First-principles data

MS-B86bl gives Fe3Si2W [#123] a calculated band gap of 0.00 eV.